When Al3P2As [I-4m2] (+1.5% biaxial strain in the (001) plane) is calculated with LDA, the calculated band gap is 1.28 eV.

When HfMo₂Si₄Ti [Pm, monoclinic] is calculated with LDA+SOC, the calculated band gap is 0.00 eV.

We ran HSE on IrPtW₂ [I4/mmm, tetragonal] (remark: doubtful: it includes the strain energy of another functional's geometry) and found that its formation energy is -0.27 eV/atom.

When Sr2CaSnTe3Se [Pm] is calculated with r²SCAN, the mean distance from Te to its 6 nearest neighbours is 3.259 Å and the mean distance from Se to its 6 nearest neighbours is 3.166 Å.

When AsCdInS [R3m, rhombohedral] is calculated with GGA-PBEsol, the bulk modulus is 58 GPa.

We ran r2SCAN+D3(BJ)-ATM on CuLuO₂ [P6₃/mmc, hexagonal] and found that its volume is 14.4 Å³/atom.

When AlAsGa₂N₂ [Imm2, orthorhombic] is calculated with GGA-PBEsol, the formation energy is -0.46 eV/atom.

When InPS₃Se [P1, triclinic] is calculated with PBEsol+D3(BJ), the hole mass (harmonic mean over directions) is 0.775 m_e.

We ran WC on InS₃Sb [R3c, rhombohedral] and found that its calculated band gap is 1.18 eV.

We ran r²SCAN on ordered GaAs₀.₅Sb₀.₅ [P3m1, trigonal] (uniaxially strained by +1.2% along [112̄0]) and found that its lattice constant a is 4.164 Å, its lattice constant c is 13.71 Å, its density is 5.377 g/cm³, its mean distance to the nearest neighbour is 2.525 Å, its shortest distance from Ga to its first shell of neighbours is 2.461 Å and its longest distance from Ga to its first shell of neighbours is 2.668 Å.

We ran DD-RSH-CAM on Ca4Nb2Se9 [P63/m] and found that its calculated band gap is 2.16 eV.

When Pt₂ScSi₂ [C2/m, monoclinic] is calculated with MACE-MPA-0 (machine-learned potential), the formation energy is -0.95 eV/atom.

We ran GGA-PBEsol on BaCu₃ [R3̄m, rhombohedral] (keeping the BaPt₃ lattice) and found that its phonon-limited resistivity at 300 K is 22.9 μΩ cm.

We ran GGA-PBEsol on AlCNbZr [P6̄m2, hexagonal] and found that its transverse speed of sound in a polycrystal is 4.171 km/s and its elastic Debye temperature is 551.9 K.

When ordered Zn₀.₇₅Cd₀.₂₅S [P4̄3m, cubic] is calculated with r2SCAN+D3(BJ)-ATM, the static dielectric constant is 8.6.

We ran r²SCAN on BGa₂InSb₄ [R3m, rhombohedral] and found that its volume is 27.7 Å³/atom.

We ran GGA-PBEsol on As₂SiV₃Zr₃ [P6̄2m, hexagonal] (keeping the Zr₃Ti₃SiAs₂ lattice) and found that its density of states within about 0.2 eV of the Fermi level is 0.801 states/eV per atom, its spin polarisation near the Fermi level is 49.20 % and its largest spin moment on one atom is 0.960 μB.

When VPbO2 [R-3m] (+2% uniaxial strain along [1-100]) is calculated with GGA-PBEsol, the mean transverse strain is -1.014 %.

When C₅Mo₄SiW₂ [P3m1, trigonal] is calculated with GGA-PBEsol, the density of states within about 0.4 eV of the Fermi level is 0.347 states/eV per atom, the shear modulus (Hill average) is 213.3 GPa, the Young's modulus (Hill average) is 530.0 GPa, the elastic constant C11 is 562.9 GPa, the elastic constant C12 is 223.2 GPa and the elastic constant C13 is 203.5 GPa.

When AlAsGa₃Sb₃ [Pmm2, orthorhombic] (+2.4% biaxial strain in (100), no Poisson relaxation) is calculated with SevenNet-0 (machine-learned potential), the energy relative to the unstrained cell is 10.13 meV/atom and the mean in-plane stress, positive in tension is 2.257 GPa.

When O₄PtSn [I4₁md, tetragonal] is calculated with HSE, the calculated band gap is 2.67 eV.

We ran HSE on IrPdZr₆ [I4/mmm, tetragonal] and found that its density of states within about 0.2 eV of the Fermi level is 0.731 states/eV per atom.

When Al₃Ru₂Ti [Amm2, orthorhombic] is calculated with PET-OMat-S (machine-learned potential), the bulk modulus is 154 GPa.

We ran OFR2 on Al₂CoCu [P4/mmm, tetragonal] (keeping the TiCuAl₂ lattice) and found that its density of states within about 0.2 eV of the Fermi level is 0.527 states/eV per atom, its mean Fermi velocity is 5.171 10⁵ m/s, its spin polarisation near the Fermi level is -26.03 % and its largest spin moment on one atom is 0.727 μB.

We ran r2SCAN+rVV10 on ReSe₂Te₂W [P3m1, trigonal] and found that its volume is 23.1 Å³/atom.

When PtY₃Zn₂ [P3̄m1, trigonal] is calculated with r²SCAN, the density is 7.470 g/cm³, the mean distance to the nearest neighbour is 3.010 Å, the lattice constant a is 4.976 Å, the lattice constant c is 6.143 Å and the mean distance from the Y site to its first shell of neighbours is 3.208 Å.

When RuNi3 [I4/mmm] is calculated with GGA-PBEsol, the bulk modulus is 264 GPa.

When AgAuCs₂S₄Ti [C222, orthorhombic] (pressure: 2 GPa) is calculated with GGA-PBEsol (remark: without LO-TO splitting), the highest zone-center phonon frequency is 409 cm-1.

When PbS₃Ti [P4mm, tetragonal] is calculated with LDA (remark: doubtful: it relaxed to a cell whose proportions differ from the given one's by over 8%), the volume is 21.6 Å³/atom.

We ran HSE on As₂NiScSr [I4̄m2, tetragonal] and found that its calculated band gap is 0.00 eV.

We ran GGA-PBEsol on Al₂Bi₃In₂P [R3m, rhombohedral] and found that its lowest optical phonon at the zone centre (negative if imaginary) is 19.09 cm⁻¹.

When AuCsF₆ [R3̄m, rhombohedral] (+1% biaxial strain in (0001), no Poisson relaxation) is calculated with r²SCAN, the lowest optical phonon at the zone centre (negative if imaginary) is -35.76 cm⁻¹.